Calculated properties

* ZrHf2O6 (P42/nmc), (102) surface, against: GaN: band alignment (HSE06, as a correction to r²SCAN) (remark: about 0.5 eV less on a face of like energy) HSE06 barrier min(Φ_e, Φ_h) for injection from GaN at the most stable surface 1.23 eV
* CF-type monocalcium aluminate, (101) surface, against: GaN: band alignment (HSE06, as a correction to r²SCAN) (remark: about 3.1 eV less on a face of like energy) HSE06 barrier min(Φ_e, Φ_h) for injection from GaN at the most stable surface 1.39 eV